Compound; Case; Functional; Remark; Lower-bound estimate of the decadic logarithm of the uptake-rate ratio of Mo(110) to hydroxylated Si3N4 at 250 °C; Lower-bound estimate of the decadic logarithm of the uptake-rate ratio of Mo(110) to hydroxylated Si3N4 at 400 °C; Lower-bound estimate of the decadic logarithm of the uptake-rate ratio of Mo(110) to hydroxylated Si3N4 at 550 °C; Upper limit of log10(uptake rate on Mo(110) / uptake rate on hydroxylated Si3N4) at 250 °C; Upper limit of log10(uptake rate on Mo(110) / uptake rate on hydroxylated Si3N4) at 400 °C; Upper limit of log10(uptake rate on Mo(110) / uptake rate on hydroxylated Si3N4) at 550 °C
clean Mo(110) versus β-Si3N4(0001) with surface densities of 6.0 nm⁻² OH and 6.0 nm⁻² NH; "initial uptake of MoCl5 after the inhibitor acetylacetone (enol) (100 Pa; a full layer wherever it stays), partial pressure of the precursor: 10 Pa"; transition-state theory on rev-vdW-DF2//r2SCAN+rVV10 (no better than guessing on published processes); "this method missed its lab check on sticking probabilities; first steps on ideal surfaces, not a film's selectivity; the limits are for a further step that takes 1 s or no time; the slab has a lower form; this approach missed its lab check on selectivity; uptake on Mo(110) is rough; uptake on hydroxylated Si3N4 may be too high"; -1.5; -4.2; -5.9; 6.5; 2.3; 1.8